Calculated properties

With r2SCAN+SOC, we obtain for NaLi₂LaP₂ (P3̄m1) (remark: doubtful: it includes the strain energy of another functional's geometry) an energy of formation of -1.09 eV/atom.
Calculations on tricalcium dinitride (Ca₃N₂) (P3̄m1) with WC (remark: doubtful: it includes the strain energy of another functional's geometry) yield an energy of formation of -0.83 eV/atom. As measured, Ca3N2 (Ia-3) has a formation enthalpy of -431.8 kJ/mol.
Calculations on Zr₄IrRhCo₂ (Amm2) with PBEsol yield an energy of formation of -0.56 eV/atom.
With HSE06, we obtain for lanthanum orthotantalate (LaTaO₄) (I4₁/a) an energy of formation of -3.39 eV/atom.